Simulation summary

formula	space group	case	method	remark	result	expt.
magnesium titanium nitride MgTiN2	I41/amd	-	HSE06 hybrid DFT	-	highest zone-centre vibrational wavenumber from HSE06, excluding the LO shift 613 1/cm	-
lanthanum tantalum oxide LaTaO4	P21/c	-	HSE06 hybrid DFT	-	calculated bandgap 5.03 eV	-
CaBe2Sb2	C2/m	-	HSE06 hybrid DFT	-	atomic volume 22.0 Å3/atom	-
TeSe2	P-3m1	-	HSE06 hybrid DFT	without spin-orbit coupling	calculated bandgap 0.00 eV	-
Zr(01-12)	R-3m	-	r2SCAN+D4	-	workfunction 3.92 eV	Zr (P63/mmc): work function 4.05 eV (thermionic)
MoTc2C2	P63/mmc	-	HSE06 hybrid DFT	-	calculated bandgap 0.00 eV	-
Hf4Si3AsTe4	P-42m	-	r2SCAN meta-GGA	-	bulk modulus 40 GPa	-
cobalt aluminum rhodium sulfide Co2AlRh3S8	R3m	-	r2SCAN+rVV10	the magnetic order is undecided	magnetic moment 0.00 μ_B/atom	-
silver copper indium sulfide AgCuIn2S4	R3m	-	r2SCAN meta-GGA	-	bulk modulus 76 GPa	-
hafnium tin selenide HfSn2Se4	Pbam	(010)-oriented surface	r2SCAN+rVV10	-	surface energy per unit area 0.20 J m-2	-
mercury zinc sulfide Hg3ZnS4	I-42m	(102)-oriented surface	r2SCAN meta-GGA	-	surface energy per unit area 0.31 J m-2	-
Ag2MgGeS4	I-42m	-	r2SCAN meta-GGA	-	electron density-of-states effective mass 0.24 m0; m*_DOS,h 2.32 m0; minimum energy separation to the next conduction band for states near the CBM 1.83 eV; m*e along the lightest axis 0.23 m0; effective electron mass mn* in the direction of largest mass 0.28 m0; splitting between the spin-up and spin-down conduction band minima 0.00 eV	-
Cd3Zn2TeSe4	Imm2	-	HSE06 hybrid DFT	-	electron complexity factor (HSE06) 0.9; HSE06 electron effective mass along the lightest direction 0.12 m0; effective mass m* of electrons along the axis of largest mass from the HSE06 hybrid functional 0.12 m0; minimum same-k energy spacing from the lowest conduction band to the next near the conduction band minimum in HSE06 1.85 eV; assured Fermi surface complexity factor for electrons from HSE06 0.9; assured DOS mass md* for electrons from HSE06 0.12 m0	-
calcium lanthanum copper oxide Ca5La3Cu8O16	P4/mmm	-	r2SCAN meta-GGA	-	theoretical density 5.77 g/cm3; decomposition energy ΔEd (compound minus competing phases) 53 meV per atom; atomization energy per atom 5.24 eV atom⁻¹; DOS at EF 0.15 per eV per atom	-
Cs2Sr2BiAsO6	P21	-	r2SCAN meta-GGA	-	atomic volume 23.3 Å3/atom	-
Hf4Sb5Te3	Pmm2	-	r2SCAN, with independent particles	-	365 nm k value of the film 2.52; index of refraction of the film at 365 nm 3.27	-
tin germanide Sn3Ge	Pmn21	-	DFT (PBEsol)	-	theoretical density 5.63 g/cm3; decomposition energy ΔEd (compound minus competing phases) 67 meV per atom; DOS at EF 0.06 per eV per atom	-
zinc-blende BePo	-	temperature: 300	r2SCAN+rVV10	-	r2SCAN-BTE phonon thermal conductivity at 300 K, maximised over all directions 53.58 W m-1 K-1; isotopically pure average lattice thermal conductivity at 300 K (r2SCAN, BTE) 53.58 W m-1 K-1; Γ_4ph/Γ_total of heat-carrying phonons (r2SCAN+vdW, 300 K) 13 %; thermal-conductivity-weighted median phonon mean free path at 300 K from r2SCAN BTE calculations 164.9 nm; phononic thermal conductivity κph parallel to the crystallographic a axis at 300 K from the BTE at the r2SCAN level 53.58 W m-1 K-1; component of the lattice thermal conductivity tensor along b at 300 K (DFT-r2SCAN, BTE) 53.58 W m-1 K-1	-
PtGa	P213	(210) surface	r2SCAN meta-GGA	-	surface energy per unit area 1.30 J m-2	-
2H-LiTaSe2	-	carriers: holes	PBEsol, with HSE06's band energies	-	μp along the axis of maximum hole mobility, from full matrix elements 250 cm² V⁻¹ s⁻¹; in-plane hole mobility (ab plane of a tetragonal, trigonal or hexagonal crystal) 250 cm² V⁻¹ s⁻¹; mobility of holes in the c direction for tetragonal, trigonal or hexagonal symmetry 190 cm² V⁻¹ s⁻¹; p-type weighted mobility μp(md*/m0)^(3/2) 110 cm² V⁻¹ s⁻¹; momentum relaxation time τm for holes 84 fs; abs(S) at nh = 10¹⁸ cm⁻³ (same model) 380 uV/K	-
Ca4CrTiV2O12	P-1	-	r2SCAN+U, with HSE06's ε∞	-	highest phonon frequency at Γ with the non-analytical term correction 816 1/cm; greatest of the three principal refractive indices 2.40	-
Cu2CmBS4	P3121	-	r2SCAN meta-GGA	-	formation energy from the elements -0.98 eV atom⁻¹	-
Lu2W3O12	R-3c	(01-12) surface	r2SCAN meta-GGA	-	surface energy per unit area 0.42 J m-2	-
zirconium nitride ZrN	R-3m	-	r2SCAN+rVV10	-	shear modulus 166 GPa; modulus of elasticity 411 GPa	ZrN (NaCl type, Fm-3m): shear modulus 159 GPa; ZrN (fcc, Fm-3m): Young's modulus 510 GPa